{"formula": "Sc2AlN3", "sg": "Immm", "xc": "HSE06", "calculated Eg (direct) [eV]": 2.917}
{"formula": "B6PN5", "sg": "P31m", "xc": "PET-OMAD-S (machine-learned potential)", "E_form [eV atom⁻¹]": -0.89}
{"formula": "B5NP4", "sg": "Cm", "case": "-1% uniaxial strain along [010]", "xc": "PBEsol", "d_max from P to its first coordination shell [Å]": 2.000, "avg. transverse strain εT [%]": 0.122}
{"formula": "Ba3B2Mn3O12", "sg": "P-62m", "xc": "r2SCAN", "highest spin moment of any atom [Bohr magnetons]": 2.930}